{"formula": "monoclinic YPt3P", "sg": "#6", "case": "sulfur-for-phosphorus substitution (SP), 1/6 substitution", "xc": "PBEsol", "density of states within about 0.4 eV of the Fermi energy [states/eV per atom]": 0.469}